DFT results

molybdenum thermal ALD on the Mo(110) surface by alternating Mo(CO)6 and NH3 pulses (doses: 10 Pa for 2 s then 100 Pa for 10 s, with 5 s purges) was studied in a mean-field microkinetic model on r²SCAN+rVV10//rev-vdW-DF2 (worse than guessing on published processes) (remark: this model missed its lab check; the model has no sink for the precursor's carbon, so any that stays limits growth; saturation is unsure, as dense layers rebuild the surface; unlimited, CVD-like growth from an endless supply of gas, with solid C favoured; the precursor alone deposits more if its residues can form a compound), where its net growth per cycle (GPC) of Mo at 400 °C equals 23000 atoms/nm².